{"compound": "Ba6Au2Al", "space_group": "Fmmm", "system": "(100) surface, 11.4 Å film", "method": "r²SCAN", "avg. NN distance rNN [angstrom]": 3.340, "geometric slab thickness excluding atomic radii [angstrom]": 8.860, "shortest interatomic distance [angstrom]": 3.255}
{"compound": "NiFe", "space_group": "P6₃/mmc", "method": "GGA-PBEsol", "DOS near EF (about ±0.4 eV) [states/eV per atom]": 1.117, "spin polarisation near the Fermi level [%]": -33.96, "maximum local spin moment [Bohr magnetons]": 2.436, "expt.": "Fe0.5Ni0.5 (alloy, Fm-3m): ordered moment 2.6 μB (for Fe, neutron diffraction and magnetometry)"}
{"compound": "Cd₄SSe₂Te", "space_group": "I4̄2m", "method": "Stillinger-Weber (force field)", "C44 [GPa]": 34.06, "Poisson's ratio (Hill)": 0.261, "polycrystalline longitudinal elastic wave velocity vl [km s⁻¹]": 4.046, "polycrystalline transverse sound velocity [km s⁻¹]": 2.300, "elastic Debye temperature θD [K]": 249.5}
{"compound": "Ga₂Al₂NP₃(010) surface", "space_group": "Cm", "system": "5.5 Å film", "method": "GGA-PBEsol", "conduction band minimum below the vacuum level [eV]": 4.8}
{"compound": "HgGeF₆", "space_group": "R3̄", "system": "In atom occupying a Hg lattice site (InHg), 1 in 4", "method": "GGA-PBEsol", "substitution energy [eV]": -2.4}
{"compound": "Sc₆P₂Te₃S", "space_group": "P1̄", "system": "Se atom occupying a P lattice site (SeP), 1 in 6", "method": "SG4", "DOS near EF (about ±0.4 eV) [states/eV per atom]": 0.443}
{"compound": "ScGaO₃(101̄0) surface", "space_group": "P6₃/mmc", "system": "11.4 Å film", "method": "GGA-PBEsol", "surface energy per unit area [J/m2]": 0.9}
{"compound": "Cs2Al2P2O9", "space_group": "P-1", "system": "Zn substituting for Al, 1 in 4", "method": "r2SCAN+D3(BJ)-ATM", "cell spin magnetic moment [Bohr magnetons]": 1, "maximum local spin moment [Bohr magnetons]": 0.270}